Calculated properties

## Ir2 Ti1 (Fd-3m)
DFT-r2SCAN results
B0: 270 GPa

## Au1 Bi1 Cs2 (Cmcm), +3% (001) biaxial strain
DFT-r2SCAN results
V/N: 46.1 Å³ per atom